DFT results

1. W (Im-3m, #229), W-site Hf impurity at the mixed dislocation (b = 1/2⟨111⟩, character angle 71°), Burgers vector b = 1/2⟨111⟩, ξ = ⟨111⟩, glide on (110), linear defect density of 1 per 8.2 Å: DFT (PBEsol) distance from Hf to its nearest atom (in the bulk) 2.77 Å, Löwdin charge of Hf (in the bulk) -0.13 e